Calculated properties

Crystal	Functional	ΔZPE at the permeation transition state relative to the gas phase [eV]
system of one He atom and a single unsupported 1H-MoTe2 sheet without defects	r2SCAN+rVV10	0.075